Calculations on a bilayer of MoSiGeN4 (N-Ge-N-Mo-N-Si-N from the bottom) on MoSi2N4 sliding from AbBcBbA BaAcAaB to AbBcBbA CbBaBbC stacking (atomic planes listed from the bottom, A/B/C for anions, layers strained to share one in-plane unit cell) with rev-vdW-DF2 (remark: not checked against measurements; this method probably binds layers somewhat too strongly) yield an interlayer binding energy (in AbBcBbA BaAcAaB stacking) of 24.00 meV/Å², a sliding barrier (out of AbBcBbA BaAcAaB stacking) of 35.33 meV per unit cell, a sliding barrier per area (out of AbBcBbA BaAcAaB stacking) of 4.759 meV/Å² and a sliding barrier (out of AbBcBbA CbBaBbC stacking) of 0.92 meV per unit cell.

Calculations on a 180°-twisted (antiparallel) MgBr2 bilayer whose stacking slides from AbC AcB to AbC BaC (registry given bottom first, anions in caps) with rev-vdW-DF2 (remark: not checked against measurements; sensitive to the choice of valence shells) yield a binding energy per area between adjacent layers of 12.49 meV/Å², an interlayer sliding barrier of 10.75 meV per unit cell, an E_barrier/A for interlayer sliding of 0.845 meV/Å² and a maximum interlayer shear stress of 193 MPa.

Calculations on monolayer MoS2 sandwiched between two WS2 monolayers in the AbA CaC AbA configuration (atomic planes listed from the bottom, A/B/C for anions, layers strained to share one in-plane unit cell) with optB86b-vdW (remark: not checked against measurements; this method probably binds layers somewhat too strongly) yield an interlayer adhesion energy per interface of 25.07 meV/Å².

With r2SCAN+rVV10, we obtain for a PtSSe (S-Pt-Se from the bottom) on PtS2 bilayer as its top layer slides from the AbC AcB into the AbC BaC stacking (atomic planes listed from the bottom, A/B/C for anions, layers strained to share one in-plane unit cell) (remark: not checked against measurements) an interlayer binding energy in AbC AcB stacking of 20.21 meV/Å², a ΔE_slide out of the AbC AcB stacking configuration of 25.10 meV per unit cell, a sliding barrier per area out of AbC AcB stacking of 2.281 meV/Å², a ΔE_slide out of the AbC BaC stacking configuration of 23.55 meV per unit cell and an ideal interlayer shear strength for sliding from AbC AcB stacking of 559 MPa.

Calculations on monolayer GaSe-type InTe on a polar monolayer of α-In2Se3-type Ga2Se3 (√3×√3 on 2×2 cells, rotated by 30°, the polar layer strained to fit, the polar layer's dipole away from GaSe-type InTe, which lies on its sixfold side) with rev-vdW-DF2 (remark: not checked against measurements; sensitive to the choice of valence shells) yield a binding energy per area between adjacent layers of 13.55 meV/Å² and a vertical distance between the nearest atomic planes of adjacent layers of 3.500 Å.

With optB86b-vdW, we obtain for a 4-layer stack of MoSe2 in AbA CaC AcA CaC stacking (sites lettered from the bottom, anions in capitals) (remark: not checked against measurements; sensitive to the choice of valence shells) an interlayer adhesion energy per interface of 25.22 meV/Å².

Calculations on a stack of MoSe2, WSe2 and WSe2 (bottom to top) in AbA CaC BcB stacking (sites lettered from the bottom, anions in capitals, strained to a common lattice) with optB86b-vdW (remark: not checked against measurements; sensitive to the choice of valence shells) yield an interlayer adhesion energy per interface of 24.80 meV/Å².

Calculations on parallel-stacked 6-layer WSe2 with an AbA BcB AbA BcB AbA BcB sequence (registry given bottom first, anions in caps) with optB86b-vdW (remark: not checked against measurements; sensitive to the choice of valence shells) yield an interlayer adhesion energy per interface of 24.84 meV/Å².